RPBE on rescaled rev-vdW-DF2 geometries run on layer of atomic N on the Si/Ti-terminated C54-TiSi2(131) surface, axes a < b < c, 5.4 N atoms/nm² (remark: the same calculation in rev-vdW-DF2 missed its lab check on pure metals) finished: average adsorption energy per N atom relative to NH₃(g) − 3/2 H₂(g), negative if exothermic = -0.06 eV